Simulation summary

Q: What does HSE06 ΔSCF on r2SCAN+rVV10 geometries give for an S atom (in O2S; bonded to 2 O, and to O of the surface) of reacted SO2 (inserted into a surface Si-O bond) on a-SiO$_{2}$ with OH coverage of 4.1 nm⁻² (coverage 0.69 per nm²) (remark: not checked against measurements; one small patch, and a learned potential made the glass; the surface is metastable, as it has a lower form; other products may be lower)?
A: The S 2p3/2 CLS relative to S coordinated to 2 O in an isolated SO$_{2}$ molecule is -0.58 eV.

Task: estimate the HSE06 ΔSCF on r2SCAN geometries result for the nearest metal to an H on metal at an O vacancy holding two H (charge 0) in InGaZnO$_{4}$ in the amorphous state (remark: not checked against measurements; a learned potential made the glass; some sites aren't minima in HSE06; some sites include a lasting rearrangement of the glass).
Answer: ΔE$_{B}$(Zn 2p) relative to the Zn average in the defect-free film (mean of 14 sites where the atom is Zn) 0.15 eV, Zn 2p XPS binding-energy shift from the element's average in the defect-free film (lowest of 14 sites occupied by Zn) -0.48 eV, Zn 2p chemical shift with respect to the average Zn 2p binding energy in the defect-free film, highest of 14 sites where that atom is zinc 0.67 eV, 1-sigma scatter of the Zn 2p core-electron binding energy shift (ΔCEBE) across 14 sites where the atom concerned is zinc 0.32 eV, mean Zn 2p binding-energy shift of the 8 sites coordinated by 3 O and 1 H, referenced to the mean for Zn in the defect-free film 0.23 eV and mean Zn 2p binding-energy shift of the 3 sites coordinated by 4 O and 1 H, referenced to the mean for Zn in the defect-free film -0.31 eV